First-principles data

the gas-phase ion-pair formation e⁻ + BH2(AsH3) → BH(AsH3)⁺ (rearranged) + H⁻ + e⁻ / ωB97M-V//ωB97X-D3(BJ) (remark: not checked against measurements; the neutral has a lower form) / thermochemical threshold energy at 0 K 9.65 eV
gas-phase dissociative electron attachment e⁻ + SnEt3Cl → SnEt3 + Cl⁻ / B2GP-PLYP-D3(BJ)//ωB97X-D3(BJ) (remark: not checked against measurements) / thermochemical threshold energy at 0 K 0.76 eV
electron-induced dipolar dissociation of gaseous GeClI2 into I⁻ and GeClI⁺ / r²SCAN-D4//ωB97X-D3(BJ) (remark: not checked against measurements) / thermochemical threshold energy at 0 K 7.43 eV
BiBr⁺ + Br + 2e⁻ channel in electron ionization of gaseous BiBr2 / r²SCAN-D4//ωB97X-D3(BJ) (remark: not checked against measurements) / thermochemical threshold energy at 0 K 10.46 eV
the gas-phase dissociative electron attachment e⁻ + RhOF → RhO⁻ + F / r²SCAN-D4//ωB97X-D3(BJ) (remark: not checked against measurements) / thermochemical threshold energy at 0 K 2.62 eV
gas-phase dissociative electron attachment e⁻ + TiF2(NMe2)2 → TiF2(NMe2) + NMe2⁻ / ωB97M-V//ωB97X-D3(BJ) (remark: not checked against measurements) / thermochemical threshold energy at 0 K 2.54 eV
gas-phase DEA reaction RhO(OH)2 + e⁻ → Rh(OH)2 + O⁻ / ωB97M-V//ωB97X-D3(BJ) (remark: not checked against measurements; unsure, as CCSD(T) disagrees) / thermochemical threshold energy at 0 K 2.02 eV
the gas-phase dissociative ionization e⁻ + Sc(MeCp) → Sc⁺ + MeCp + 2 e⁻ / CCSD(T)//ωB97X-D3(BJ) (remark: not checked against measurements) / thermochemical threshold energy at 0 K 10.10 eV
ionizing collision of an electron with a free SiF2Br molecule producing SiF2 + Br⁺ + 2e / r²SCAN-D4//ωB97X-D3(BJ) (remark: not checked against measurements) / thermochemical threshold energy at 0 K 14.13 eV
gas-phase reaction e + RhH(CO) → CO⁺ + RhH + 2e / PBE0-D3(BJ)//ωB97X-D3(BJ) (remark: not checked against measurements) / thermochemical threshold energy at 0 K 16.07 eV
reaction CF3SH(g) + e⁻ → CF3(g) + SH⁻(g), parent molecule: trifluoromethanethiol / B2GP-PLYP-D3(BJ)//ωB97X-D3(BJ) (remark: not checked against measurements) / thermochemical threshold energy at 0 K 0.97 eV
the gas-phase dissociative electron attachment e⁻ + TaF(NH2) → Ta(NH2)⁻ + F / CCSD(T)//ωB97X-D3(BJ) (remark: not checked against measurements; a ground state's spin is unsure) / thermochemical threshold energy at 0 K 6.23 eV